Crystal & Case & Method & Remark & Initial-state O 1s core-level shift (CLS) from the mean O binding energy in the defect-free film [eV] & Initial-state chemical shift of the O 1s XPS binding energy from the same atom's defect-free value [eV] \\
\hline
amorphous InGaZnO4 of low density (5.24 g/cm³) & O atom (bonded to 2 Ga and 2 Zn; 2.86 Å from the defect) at an O vacancy holding two H (charge +2; as one H on metal and a hydroxyl; the missing O was bonded to 2 Ga and 1 Zn; nearest metals Ga at 1.8 Å, Zn at 2.0 Å, Ga at 2.7 Å, Zn at 3.1 Å and Zn at 3.6 Å) & r2SCAN meta-GGA & not checked against measurements; a learned potential made the glass; without the cell's charged background, about 0.2 eV higher per unit of positive charge; with the core hole its sign may differ & 0.93 & 0.18 \\